First-principles data

- Cl2/hydroxylated bixbyite In2O3(111), bridging OH density 3.4 nm⁻², undissociated, 0.56 molecules/nm²: r2SCAN+rVV10 (remark: partly dissociated, with a bond stretched by over 18%; a bond of the surface opens) shortest Cl-O bond length between adsorbate and surface 1.95 Å, largest adsorption-induced change in Cl-Cl bond length 0.373 Å
- hexagonal La2O3 (P-3m1), N(O)–Ge(La) complex, charge +3, spin 1/2, on the O site with 4 La at a mean 2.39 Å, about C1 symmetry, nucleus: N with 1 O at 1.35 Å, 1 Ge at 1.91 Å and 2 La at 2.71 to 2.86 Å, part of the defect and with the most spin: DD-PBE0 on HSE06 geometries (remark: the sign means little, as η is near 1) e²Qq/h (¹⁴N) 4.01 MHz